Computed values

According to r2SCAN, CuAg$_{2}$Zn$_{4}$ [C2/m] has an interband ε$_{2}$ at 3 eV of 8.4 and an interband ε$_{2}$ at 5 eV of 3.2.
According to r2SCAN, Ag$_{3}$In [P6$_{3}$/mmc] has an interband ε$_{2}$ at 0.5 eV of 85, an interband ε$_{2}$ at 0.75 eV of 33, an interband ε$_{2}$ at 1 eV of 13, an interband ε$_{2}$ at 1.25 eV of 7.4, an interband ε$_{2}$ at 1.5 eV of 4.9 and an interband ε$_{2}$ at 2 eV of 9.3.
At the r2SCAN level, V$_{2}$CoIr [P4/mmm] shows an interband ε$_{2}$ at 0.5 eV of 46, an interband ε$_{2}$ at 0.75 eV of 33, an interband ε$_{2}$ at 1 eV of 32, an interband ε$_{2}$ at 1.25 eV of 40, an interband ε$_{2}$ at 1.5 eV of 41 and an interband ε$_{2}$ at 2 eV of 44.
According to r2SCAN, NbMoCo$_{6}$ [P$\bar{6}$m2] has an interband ε$_{2}$ at 0.5 eV of 49, an interband ε$_{2}$ at 0.75 eV of 39, an interband ε$_{2}$ at 1 eV of 42, an interband ε$_{2}$ at 1.25 eV of 50, an interband ε$_{2}$ at 1.5 eV of 55 and an interband ε$_{2}$ at 2 eV of 50.
At the r2SCAN level, GdCu2Ge2 [I4/mmm] shows an interband ε$_{2}$ at 3 eV of 13 and an interband ε$_{2}$ at 5 eV of 10.
At the r2SCAN level, ZnIn$_{3}$ [Pnma] shows an interband ε$_{2}$ at 0.5 eV of 194, an interband ε$_{2}$ at 0.75 eV of 112, an interband ε$_{2}$ at 1 eV of 70, an interband ε$_{2}$ at 1.25 eV of 58, an interband ε$_{2}$ at 1.5 eV of 38 and an interband ε$_{2}$ at 2 eV of 17.
At the r2SCAN level, CoIr [I41/amd] shows an interband ε$_{2}$ at 0.5 eV of 107, an interband ε$_{2}$ at 0.75 eV of 68, an interband ε$_{2}$ at 1 eV of 47, an interband ε$_{2}$ at 1.25 eV of 41, an interband ε$_{2}$ at 1.5 eV of 41 and an interband ε$_{2}$ at 2 eV of 36.
At the r2SCAN level, Sc$_{2}$Zr$_{3}$Rh$_{2}$ [C2/m] shows an interband ε$_{2}$ at 3 eV of 14 and an interband ε$_{2}$ at 5 eV of 8.1.
At the r2SCAN level, Zr$_{6}$ON [P$\bar{3}$1c] shows an interband ε$_{2}$ at 0.5 eV of 59, an interband ε$_{2}$ at 0.75 eV of 40, an interband ε$_{2}$ at 1 eV of 33, an interband ε$_{2}$ at 1.25 eV of 29, an interband ε$_{2}$ at 1.5 eV of 24 and an interband ε$_{2}$ at 2 eV of 20.
At the r2SCAN level, LaZn$_{2}$ [Imma] shows an interband ε$_{2}$ at 0.5 eV of 53, an interband ε$_{2}$ at 0.75 eV of 49, an interband ε$_{2}$ at 1 eV of 37, an interband ε$_{2}$ at 1.25 eV of 28, an interband ε$_{2}$ at 1.5 eV of 29 and an interband ε$_{2}$ at 2 eV of 23.
According to r2SCAN, Y4GaSe3 [Cmmm] has an interband ε$_{2}$ at 3 eV of 5.8 and an interband ε$_{2}$ at 5 eV of 5.8.
According to r2SCAN, Sc$_{2}$Co$_{3}$Rh [P6$_{3}$/mmc] has an interband ε$_{2}$ at 3 eV of 17 and an interband ε$_{2}$ at 5 eV of 8.9.
According to r2SCAN, RuIr$_{6}$Zn [P4/mmm] has an interband ε$_{2}$ at 3 eV of 18 and an interband ε$_{2}$ at 5 eV of 7.5.
According to r2SCAN, Mg$_{2}$Au$_{8}$Sn [Immm] has an interband ε$_{2}$ at 3 eV of 7.2 and an interband ε$_{2}$ at 5 eV of 4.5.
According to r2SCAN+rVV10, SrCaAu2Sb2 [P-3m1] has an interband ε$_{2}$ at 3 eV of 13 and an interband ε$_{2}$ at 5 eV of 6.4.
According to r2SCAN, Ag$_{3}$ZnGa$_{6}$ [P$\bar{3}$m1] has an interband ε$_{2}$ at 3 eV of 10 and an interband ε$_{2}$ at 5 eV of 2.5.